Relaxed structures from a DFT study of these cases:
- MoO2Cl2 adsorbed on a full inhibitor layer of (dimethylamino)trimethylsilane (bound by SiMe3(NMe2) → SiC5H14N* + ½ H2; 2.2 per nm²) on bare Ru(10-10)
- the reaction MoO2Cl2 → MoO2Cl* + Cl* at a full inhibitor layer of (dimethylamino)trimethylsilane (bound by SiMe3(NMe2) → SiC5H14N* + ½ H2; 2.2 per nm²) on bare Ru(10-10)
- MoO2Cl2 adsorbed on a full inhibitor layer of (dimethylamino)trimethylsilane (bound by SiMe3(NMe2) → SiC5H14N* + ½ H2; 2.2 per nm²), less one molecule per cell, on bare Ru(10-10)
- the reaction MoO2Cl2 → MoO2Cl* + Cl* at a full inhibitor layer of (dimethylamino)trimethylsilane (bound by SiMe3(NMe2) → SiC5H14N* + ½ H2; 2.2 per nm²), less one molecule per cell, on bare Ru(10-10)

They can include metastable forms and reference structures, such as a clean host or a free molecule. Learned potentials proposed many of the starting structures, and made any amorphous part.

A slab (C10Cl2H28MoN2O2Ru64Si2, net moment 0.4 μB), relaxed in r2SCAN+rVV10 with the first 32 atoms held:
111
Lattice="10.788 0 0 -5.394 8.5036 0 0 0 27.5" pbc="T T F"
Ru 0 1.063 6
Ru 2.697 1.063 6
Ru 5.394 1.063 6
Ru 8.091 1.063 6
Ru -2.697 5.315 6
Ru 0 5.315 6
Ru 2.697 5.315 6
Ru 5.394 5.315 6
Ru -1.349 3.189 6.779
Ru 1.349 3.189 6.779
Ru 4.046 3.189 6.779
Ru 6.743 3.189 6.779
Ru -4.045 7.441 6.779
Ru -1.348 7.441 6.779
Ru 1.349 7.441 6.779
Ru 4.046 7.441 6.779
Ru 1.349 1.063 8.336
Ru 4.045 1.063 8.336
Ru 6.743 1.063 8.336
Ru 9.44 1.063 8.336
Ru -1.349 5.315 8.336
Ru 1.349 5.315 8.336
Ru 4.046 5.315 8.336
Ru 6.743 5.315 8.336
Ru 0 3.189 9.114
Ru 2.697 3.189 9.114
Ru 5.394 3.189 9.114
Ru 8.091 3.189 9.114
Ru -2.697 7.441 9.114
Ru 0 7.441 9.114
Ru 2.697 7.441 9.114
Ru 5.394 7.441 9.114
Ru -0.003 1.053 10.702
Ru 2.692 1.06 10.712
Ru 5.399 1.065 10.702
Ru 8.096 1.058 10.716
Ru -2.707 5.314 10.688
Ru 0.008 5.316 10.697
Ru 2.696 5.306 10.706
Ru 5.391 5.315 10.711
Ru -1.346 3.209 11.489
Ru 1.349 3.192 11.475
Ru 4.055 3.192 11.461
Ru 6.729 3.201 11.47
Ru -4.052 7.444 11.492
Ru 1.351 7.448 11.482
Ru 4.041 7.438 11.483
Ru -1.349 7.451 11.475
Ru 1.352 1.067 12.998
Ru 4.047 1.089 12.996
Ru 6.751 1.104 12.991
Ru 9.45 1.053 12.988
Ru -1.352 5.348 12.965
Ru 1.376 5.32 12.992
Ru 4.057 5.322 13.009
Ru 6.703 5.317 12.986
Ru 2.673 3.119 13.743
Ru -0.014 3.244 13.701
Ru 8.11 3.185 13.69
Ru 0.037 7.426 13.724
Ru 2.698 7.443 13.723
Ru 5.373 3.147 13.801
Ru -2.731 7.411 13.768
Ru 5.392 7.419 13.792
Mo -0.885 5.963 15.536
H 0.382 0.935 15.564
Cl -1.432 3.433 15.735
C 2.416 3.628 15.737
O -2.55 6.549 15.663
O 0.016 7.56 15.696
C -5.117 8.351 15.695
H 2.582 8.427 15.664
H 3.055 6.667 15.848
H 2.454 4.707 15.902
N 5.357 3.068 16.026
H 6.816 4.615 15.984
H -4.133 8.004 16.019
H 3.424 0.424 16.065
H 1.445 3.294 16.127
H 5.912 1.028 16.209
H 7.264 2.173 16.195
H 5.162 5.174 16.257
C 2.855 7.618 16.38
C 6.25 2.005 16.547
C 5.876 4.383 16.485
Si 3.701 2.795 16.768
C 3.378 0.989 16.995
H 1.972 7.459 16.998
Si 4.48 8.157 17.129
H 2.364 0.899 17.396
H 6.26 2.026 17.646
H 6.044 4.366 17.565
Cl 0.136 5.367 17.606
H 4.061 0.52 17.706
H 8.809 1.843 17.818
H -3.734 6.864 17.755
H -0.235 1.918 17.967
C 9.688 1.262 18.094
N 5.012 6.954 18.282
H 3.82 4.657 18.39
C 3.703 3.577 18.461
C -4.368 6.885 18.642
H 2.733 3.372 18.923
H 4.478 3.18 19.123
H 9.603 1.037 19.16
H 6.613 5.967 19.211
H 3.119 6.898 19.217
H -4.047 7.728 19.277
C 4.18 6.865 19.476
H 4.365 5.92 19.996
H 4.383 7.674 20.196

A slab (C10Cl2H28MoN2O2Ru64Si2, net moment 0.4 μB), relaxed in r2SCAN+rVV10 with the first 32 atoms held:
111
Lattice="10.788 0 0 -5.394 8.5036 0 0 0 27.5" pbc="T T F"
Ru 0 1.063 6
Ru 2.697 1.063 6
Ru 5.394 1.063 6
Ru 8.091 1.063 6
Ru -2.697 5.315 6
Ru 0 5.315 6
Ru 2.697 5.315 6
Ru 5.394 5.315 6
Ru -1.349 3.189 6.779
Ru 1.349 3.189 6.779
Ru 4.046 3.189 6.779
Ru 6.743 3.189 6.779
Ru -4.045 7.441 6.779
Ru -1.348 7.441 6.779
Ru 1.349 7.441 6.779
Ru 4.046 7.441 6.779
Ru 1.349 1.063 8.336
Ru 4.045 1.063 8.336
Ru 6.743 1.063 8.336
Ru 9.44 1.063 8.336
Ru -1.349 5.315 8.336
Ru 1.349 5.315 8.336
Ru 4.046 5.315 8.336
Ru 6.743 5.315 8.336
Ru 0 3.189 9.114
Ru 2.697 3.189 9.114
Ru 5.394 3.189 9.114
Ru 8.091 3.189 9.114
Ru -2.697 7.441 9.114
Ru 0 7.441 9.114
Ru 2.697 7.441 9.114
Ru 5.394 7.441 9.114
Ru -0.003 1.053 10.703
Ru 2.692 1.06 10.712
Ru 5.399 1.066 10.703
Ru 8.096 1.057 10.717
Ru -2.708 5.313 10.689
Ru 0.008 5.316 10.697
Ru 2.697 5.305 10.706
Ru 5.392 5.315 10.711
Ru -1.347 3.206 11.489
Ru 1.349 3.19 11.474
Ru 4.056 3.19 11.459
Ru 6.729 3.198 11.471
Ru -4.052 7.442 11.491
Ru -1.348 7.448 11.474
Ru 1.35 7.445 11.483
Ru 4.042 7.436 11.484
Ru 9.449 1.049 12.99
Ru 1.352 1.063 12.998
Ru 4.047 1.084 12.996
Ru 6.752 1.101 12.993
Ru -1.353 5.346 12.965
Ru 1.374 5.317 12.99
Ru 4.06 5.316 13.009
Ru 6.703 5.315 12.986
Ru 2.671 3.118 13.743
Ru -0.013 3.241 13.699
Ru 8.109 3.184 13.692
Ru 0.037 7.425 13.725
Ru 2.7 7.433 13.723
Ru 5.37 3.144 13.8
Ru -2.729 7.411 13.766
Ru 5.393 7.425 13.798
Mo -0.894 5.965 15.538
H 0.324 0.948 15.585
Cl -1.427 3.439 15.735
C 2.389 3.604 15.739
O -2.558 6.557 15.659
O 0.02 7.552 15.7
H 2.541 8.334 15.712
C -5.141 8.36 15.708
H 3.106 6.593 15.796
H 2.399 4.682 15.913
N 5.344 3.066 16.023
H 6.806 4.61 15.983
H -4.144 8.042 16.021
H 3.425 0.418 16.075
H 1.427 3.242 16.128
H 5.903 1.027 16.211
H 7.252 2.174 16.177
H 5.152 5.172 16.242
C 2.864 7.503 16.38
C 6.242 2.005 16.542
C 5.863 4.381 16.478
Si 3.69 2.791 16.769
C 3.379 0.984 17.004
H 2 7.27 17
Si 4.464 8.103 17.139
H 2.366 0.89 17.406
H 6.263 2.032 17.64
H 6.024 4.369 17.56
Cl 0.098 5.367 17.624
H 4.066 0.52 17.714
H 8.807 1.838 17.651
H -3.702 6.856 17.694
C 9.545 1.182 18.103
H -0.326 1.768 18.225
N 5.065 6.941 18.297
H 3.788 4.669 18.376
C 3.69 3.588 18.455
C -4.303 6.864 18.603
H 2.727 3.371 18.925
H 9.183 0.93 19.103
H 4.476 3.211 19.115
H 6.697 5.938 19.151
H -3.959 7.696 19.239
H 3.208 6.874 19.3
C 4.278 6.838 19.519
H 4.48 5.885 20.019
H 4.509 7.639 20.239

A slab (C10Cl2H28MoN2O2Ru64Si2, net moment 0.2 μB), relaxed in r2SCAN+rVV10 with the first 32 atoms held:
111
Lattice="10.788 0 0 -5.394 8.5036 0 0 0 27.5" pbc="T T F"
Ru 0 1.063 6
Ru 2.697 1.063 6
Ru 5.394 1.063 6
Ru 8.091 1.063 6
Ru -2.697 5.315 6
Ru 0 5.315 6
Ru 2.697 5.315 6
Ru 5.394 5.315 6
Ru -1.349 3.189 6.779
Ru 1.349 3.189 6.779
Ru 4.046 3.189 6.779
Ru 6.743 3.189 6.779
Ru -4.045 7.441 6.779
Ru -1.348 7.441 6.779
Ru 1.349 7.441 6.779
Ru 4.046 7.441 6.779
Ru 1.349 1.063 8.336
Ru 4.045 1.063 8.336
Ru 6.743 1.063 8.336
Ru 9.44 1.063 8.336
Ru -1.349 5.315 8.336
Ru 1.349 5.315 8.336
Ru 4.046 5.315 8.336
Ru 6.743 5.315 8.336
Ru 0 3.189 9.114
Ru 2.697 3.189 9.114
Ru 5.394 3.189 9.114
Ru 8.091 3.189 9.114
Ru -2.697 7.441 9.114
Ru 0 7.441 9.114
Ru 2.697 7.441 9.114
Ru 5.394 7.441 9.114
Ru -0.009 1.052 10.702
Ru 2.696 1.065 10.703
Ru 5.411 1.066 10.717
Ru 8.091 1.061 10.723
Ru -2.715 5.314 10.68
Ru 0.026 5.315 10.663
Ru 2.703 5.304 10.697
Ru 5.404 5.313 10.714
Ru 1.36 3.183 11.443
Ru -1.352 3.2 11.478
Ru 4.07 3.189 11.453
Ru 6.732 3.179 11.508
Ru -4.047 7.447 11.486
Ru 1.354 7.444 11.467
Ru 4.05 7.437 11.47
Ru -1.342 7.463 11.477
Ru -1.336 5.348 12.883
Ru 9.444 1.044 12.986
Ru 1.331 1.077 12.995
Ru 4.033 1.089 13.011
Ru 1.364 5.29 12.975
Ru 4.049 5.32 12.997
Ru 6.693 5.325 12.986
Ru 6.75 1.094 13.061
Ru 2.655 3.144 13.747
Ru -0.019 3.202 13.718
Ru 2.695 7.368 13.7
Ru 5.347 3.187 13.825
Ru 8.146 3.293 13.758
Ru 0.009 7.363 13.754
Ru 5.365 7.44 13.816
Ru -2.708 7.464 13.769
Mo -1.336 5.468 15.325
Cl 6.818 0.01 15.366
O -1.248 3.565 15.352
H 0.362 0.927 15.554
O -2.736 6.533 15.628
C -5.239 8.363 15.727
C 2.242 3.325 15.783
H 4.209 5.368 15.815
H 4.041 0.399 15.906
H 5.978 5.45 15.887
H 2.051 4.377 16.019
H -4.26 7.93 15.976
H 1.359 2.761 16.119
N 5.184 3.497 16.058
H 7.279 3.481 16.349
C 5.095 4.955 16.296
H 8.682 1.834 16.794
H 6.466 1.961 16.755
Si 3.683 2.721 16.77
C 6.382 3.04 16.792
C 3.848 0.881 16.865
H 2.949 6.667 17.017
Cl 0.083 5.816 17.126
H 2.887 0.506 17.237
H 5.052 5.152 17.371
Si 4.707 8.469 17.419
H 4.621 0.562 17.569
C 9.345 1.65 17.638
H -0.707 2.456 17.637
H -3.908 6.632 17.73
H 6.333 3.36 17.84
C 3.378 7.208 17.86
H 2.55 7.725 18.353
C 3.484 3.323 18.535
H 8.755 1.71 18.557
H 3.205 4.375 18.596
H 3.764 6.476 18.573
N -4.754 8.371 18.555
C -4.021 7.128 18.694
H 2.658 2.745 18.962
H -3.01 7.32 19.075
H 4.359 3.148 19.166
H 6.283 6.424 19.394
H 0.139 1.576 19.674
C 0.618 0.606 19.803
H 1.643 0.779 20.155
H 0.089 0.068 20.607

A slab (C5Cl2H14MoNO2Ru64Si, net moment 0.3 μB), relaxed in r2SCAN+rVV10 with the first 32 atoms held:
90
Lattice="10.788 0 0 -5.394 8.5036 0 0 0 25" pbc="T T F"
Ru 0 1.063 6
Ru 2.697 1.063 6
Ru 5.394 1.063 6
Ru 8.091 1.063 6
Ru -2.697 5.315 6
Ru 0 5.315 6
Ru 2.697 5.315 6
Ru 5.394 5.315 6
Ru -1.349 3.189 6.779
Ru 1.349 3.189 6.779
Ru 4.046 3.189 6.779
Ru 6.743 3.189 6.779
Ru -4.045 7.441 6.779
Ru -1.348 7.441 6.779
Ru 1.349 7.441 6.779
Ru 4.046 7.441 6.779
Ru 1.349 1.063 8.336
Ru 4.045 1.063 8.336
Ru 6.743 1.063 8.336
Ru 9.44 1.063 8.336
Ru -1.349 5.315 8.336
Ru 1.349 5.315 8.336
Ru 4.046 5.315 8.336
Ru 6.743 5.315 8.336
Ru 0 3.189 9.114
Ru 2.697 3.189 9.114
Ru 5.394 3.189 9.114
Ru 8.091 3.189 9.114
Ru -2.697 7.441 9.114
Ru 0 7.441 9.114
Ru 2.697 7.441 9.114
Ru 5.394 7.441 9.114
Ru 0.007 1.065 10.696
Ru 2.699 1.067 10.707
Ru 5.397 1.076 10.711
Ru 8.088 1.058 10.701
Ru -2.696 5.308 10.706
Ru -0.001 5.314 10.7
Ru 2.698 5.316 10.702
Ru 5.396 5.311 10.707
Ru -1.353 3.173 11.498
Ru 1.355 3.186 11.454
Ru 4.054 3.197 11.465
Ru 6.744 3.184 11.495
Ru -4.042 7.433 11.467
Ru -1.339 7.44 11.476
Ru 1.352 7.439 11.479
Ru 4.047 7.444 11.462
Ru 9.444 1.028 13
Ru 1.366 1.061 12.978
Ru 4.041 1.088 12.998
Ru 6.718 1.081 13.005
Ru -1.36 5.316 13.001
Ru 1.328 5.273 12.987
Ru 4.027 5.312 12.987
Ru 6.74 5.31 13.011
Ru -0.017 3.198 13.699
Ru 8.115 3.151 13.738
Ru -2.674 7.437 13.669
Ru 2.664 7.444 13.749
Ru -0.019 7.453 13.686
Ru 2.667 3.215 13.756
Ru 5.369 3.218 13.812
Ru 5.475 7.439 13.768
Mo 9.154 0.281 15.59
H 5.405 0.465 15.622
C 2.414 2.507 15.723
O 2.642 7.322 15.718
O 5.391 8.095 15.716
H 1.814 1.592 15.809
Cl -1.142 2.845 15.791
H 3.6 5.018 15.915
H 5.253 5.652 15.946
N 5.148 3.543 16.013
H 1.835 3.313 16.196
H 7.12 4.237 16.294
C 4.592 4.882 16.344
C 4.799 0.584 16.532
H 6.91 2.481 16.515
H -1.375 8.318 16.532
Si 4 2.27 16.648
C 6.462 3.456 16.683
H 5.458 0.399 17.384
H 4.536 5.006 17.431
Cl 8.398 0.782 17.788
H 6.357 3.603 17.765
C 3.715 2.59 18.47
H 3.17 3.515 18.662
H 3.104 1.768 18.855
H 4.64 2.599 19.051

A slab (C5Cl2H14MoNO2Ru64Si), relaxed in r2SCAN+rVV10 with the first 32 atoms held:
90
Lattice="10.788 0 0 -5.394 8.5036 0 0 0 25" pbc="T T F"
Ru 0 1.063 6
Ru 2.697 1.063 6
Ru 5.394 1.063 6
Ru 8.091 1.063 6
Ru -2.697 5.315 6
Ru 0 5.315 6
Ru 2.697 5.315 6
Ru 5.394 5.315 6
Ru -1.349 3.189 6.779
Ru 1.349 3.189 6.779
Ru 4.046 3.189 6.779
Ru 6.743 3.189 6.779
Ru -4.045 7.441 6.779
Ru -1.348 7.441 6.779
Ru 1.349 7.441 6.779
Ru 4.046 7.441 6.779
Ru 1.349 1.063 8.336
Ru 4.045 1.063 8.336
Ru 6.743 1.063 8.336
Ru 9.44 1.063 8.336
Ru -1.349 5.315 8.336
Ru 1.349 5.315 8.336
Ru 4.046 5.315 8.336
Ru 6.743 5.315 8.336
Ru 0 3.189 9.114
Ru 2.697 3.189 9.114
Ru 5.394 3.189 9.114
Ru 8.091 3.189 9.114
Ru -2.697 7.441 9.114
Ru 0 7.441 9.114
Ru 2.697 7.441 9.114
Ru 5.394 7.441 9.114
Ru 0.01 1.074 10.717
Ru 2.696 1.066 10.7
Ru 5.392 1.08 10.7
Ru 8.093 1.063 10.7
Ru -2.713 5.306 10.679
Ru -0.001 5.315 10.693
Ru 2.716 5.316 10.661
Ru 5.401 5.311 10.714
Ru -1.363 7.434 11.437
Ru 4.045 7.428 11.45
Ru -1.35 3.199 11.498
Ru 1.359 3.194 11.488
Ru 4.041 3.185 11.479
Ru 6.744 3.187 11.478
Ru -4.038 7.436 11.465
Ru 1.359 7.433 11.458
Ru 1.339 1.032 13.011
Ru 9.436 1.008 12.991
Ru 4.052 1.059 12.986
Ru 6.76 1.11 12.99
Ru -1.399 5.327 13.014
Ru 1.354 5.284 12.98
Ru 4.01 5.295 12.997
Ru 6.71 5.298 12.987
Ru 8.099 3.143 13.728
Ru -2.658 7.424 13.741
Ru 5.38 7.436 13.69
Ru 0.033 7.51 13.667
Ru 2.684 3.181 13.78
Ru 5.377 3.216 13.802
Ru -0.008 3.25 13.754
Ru 2.694 7.419 13.785
O -1.747 5.976 15.04
O 1.3 7.032 15.235
Mo 0.092 5.477 15.263
H 2.215 1.24 15.652
C 2.542 2.289 15.691
Cl -1.172 3.13 15.814
H 5.252 5.738 15.848
H 5.742 0.624 15.95
N 5.201 3.628 16.014
H 3.616 5.054 15.955
H 1.751 2.846 16.205
H 7.158 4.369 16.289
C 4.638 4.965 16.326
H 6.998 2.607 16.477
Si 4.09 2.347 16.708
C 6.525 3.567 16.673
C 5.053 0.758 16.784
H -1.029 8.41 16.778
Cl 0.961 5.125 17.408
H 4.64 5.133 17.408
H 5.633 0.701 17.709
H 6.422 3.7 17.758
C 3.678 2.831 18.467
H 3.041 3.713 18.53
H 3.126 1.998 18.912
H 4.568 2.99 19.081

A slab (C5Cl2H14MoNO2Ru64Si, net moment 0.1 μB), relaxed in r2SCAN+rVV10 with the first 32 atoms held:
90
Lattice="10.788 0 0 -5.394 8.5036 0 0 0 25" pbc="T T F"
Ru 0 1.063 6
Ru 2.697 1.063 6
Ru 5.394 1.063 6
Ru 8.091 1.063 6
Ru -2.697 5.315 6
Ru 0 5.315 6
Ru 2.697 5.315 6
Ru 5.394 5.315 6
Ru -1.349 3.189 6.779
Ru 1.349 3.189 6.779
Ru 4.046 3.189 6.779
Ru 6.743 3.189 6.779
Ru -4.045 7.441 6.779
Ru -1.348 7.441 6.779
Ru 1.349 7.441 6.779
Ru 4.046 7.441 6.779
Ru 1.349 1.063 8.336
Ru 4.045 1.063 8.336
Ru 6.743 1.063 8.336
Ru 9.44 1.063 8.336
Ru -1.349 5.315 8.336
Ru 1.349 5.315 8.336
Ru 4.046 5.315 8.336
Ru 6.743 5.315 8.336
Ru 0 3.189 9.114
Ru 2.697 3.189 9.114
Ru 5.394 3.189 9.114
Ru 8.091 3.189 9.114
Ru -2.697 7.441 9.114
Ru 0 7.441 9.114
Ru 2.697 7.441 9.114
Ru 5.394 7.441 9.114
Ru -0.002 1.057 10.694
Ru 2.695 1.073 10.701
Ru 5.399 1.065 10.71
Ru 8.084 1.064 10.692
Ru -2.7 5.309 10.708
Ru 0.002 5.31 10.709
Ru 2.699 5.308 10.706
Ru 5.394 5.311 10.708
Ru 4.057 3.197 11.449
Ru -1.35 3.178 11.498
Ru 1.349 3.191 11.476
Ru 6.73 3.188 11.467
Ru -4.045 7.443 11.477
Ru 1.355 7.443 11.479
Ru 4.041 7.442 11.464
Ru -1.354 7.451 11.478
Ru 9.434 1.035 12.985
Ru 1.364 1.082 12.993
Ru 4.049 1.114 12.995
Ru 6.721 1.084 12.993
Ru -1.34 5.329 12.994
Ru 1.351 5.334 13.006
Ru 4.049 5.314 13.001
Ru 6.755 5.273 13
Ru -0.015 3.153 13.719
Ru 8.104 3.197 13.712
Ru -0.009 7.429 13.683
Ru 5.44 7.439 13.73
Ru -2.676 7.451 13.675
Ru 2.663 3.165 13.754
Ru 5.372 3.181 13.825
Ru 2.654 7.443 13.793
H 3.982 0.299 15.627
Mo 9.894 0.4 15.55
O 5.537 7.389 15.705
O 2.866 8.225 15.701
Cl -1.426 3.057 15.754
C 2.385 3.602 15.766
H 2.592 4.659 15.974
H 6.09 1.031 16.094
N 5.274 2.995 16.05
H 1.385 3.379 16.153
H 6.631 4.626 16.173
H 4.933 5.088 16.272
H 2.4 0.398 16.435
C 3.452 0.683 16.511
H 7.234 2.32 16.459
C 6.214 1.985 16.6
C 5.659 4.335 16.575
Si 3.608 2.541 16.665
H 3.866 0.19 17.395
Cl 0.116 1.111 17.579
H 6.048 1.852 17.676
H 5.724 4.31 17.668
C 3.517 2.958 18.489
H 3.503 4.034 18.669
H 2.572 2.548 18.857
H 4.319 2.514 19.082

A slab (C5Cl2H14MoNO2Ru64Si, net moment 0.8 μB), relaxed in r2SCAN+rVV10 with the first 32 atoms held:
90
Lattice="10.788 0 0 -5.394 8.5036 0 0 0 25" pbc="T T F"
Ru 0 1.063 6
Ru 2.697 1.063 6
Ru 5.394 1.063 6
Ru 8.091 1.063 6
Ru -2.697 5.315 6
Ru 0 5.315 6
Ru 2.697 5.315 6
Ru 5.394 5.315 6
Ru -1.349 3.189 6.779
Ru 1.349 3.189 6.779
Ru 4.046 3.189 6.779
Ru 6.743 3.189 6.779
Ru -4.045 7.441 6.779
Ru -1.348 7.441 6.779
Ru 1.349 7.441 6.779
Ru 4.046 7.441 6.779
Ru 1.349 1.063 8.336
Ru 4.045 1.063 8.336
Ru 6.743 1.063 8.336
Ru 9.44 1.063 8.336
Ru -1.349 5.315 8.336
Ru 1.349 5.315 8.336
Ru 4.046 5.315 8.336
Ru 6.743 5.315 8.336
Ru 0 3.189 9.114
Ru 2.697 3.189 9.114
Ru 5.394 3.189 9.114
Ru 8.091 3.189 9.114
Ru -2.697 7.441 9.114
Ru 0 7.441 9.114
Ru 2.697 7.441 9.114
Ru 5.394 7.441 9.114
Ru -0.001 1.066 10.699
Ru 2.705 1.07 10.698
Ru 5.409 1.06 10.714
Ru 8.091 1.06 10.711
Ru -2.705 5.314 10.681
Ru 0.03 5.316 10.669
Ru 2.703 5.312 10.704
Ru 5.4 5.307 10.712
Ru -1.352 3.194 11.487
Ru 1.364 3.18 11.46
Ru 4.067 3.178 11.451
Ru 6.734 3.189 11.469
Ru -4.038 7.445 11.486
Ru -1.339 7.449 11.477
Ru 1.353 7.444 11.481
Ru 4.063 7.437 11.459
Ru -1.328 5.342 12.903
Ru 9.426 1.04 12.994
Ru 1.314 1.077 13.001
Ru 4.046 1.063 13.013
Ru 6.738 1.118 13.011
Ru 1.364 5.295 12.986
Ru 4.029 5.3 12.993
Ru 6.709 5.294 12.99
Ru 2.656 3.142 13.743
Ru 2.706 7.437 13.703
Ru 5.385 7.432 13.683
Ru -0.02 3.187 13.763
Ru 5.357 3.191 13.824
Ru 8.116 3.279 13.777
Ru 0.04 7.358 13.816
Ru -2.738 7.501 13.772
O -1.364 3.507 15.346
Mo -1.553 5.439 15.32
O -2.906 6.599 15.599
Cl 1.536 7.758 15.715
C 2.2 3.427 15.757
H 4.221 0.479 15.894
H 6.079 5.364 15.947
N 5.178 3.441 16.05
H 2.064 4.49 15.988
H 4.308 5.381 16.041
H 1.296 2.907 16.108
H 6.405 1.742 16.392
H 7.261 3.292 16.421
C 5.213 4.886 16.401
Si 3.624 2.748 16.734
C 6.338 2.783 16.702
C 3.763 0.902 16.791
H 2.767 0.461 16.877
Cl -0.29 5.571 17.257
H 5.283 5.006 17.488
H 4.349 0.571 17.653
H 6.244 2.832 17.794
C 3.443 3.362 18.497
H 3.211 4.426 18.552
H 2.598 2.824 18.937
H 4.315 3.159 19.124
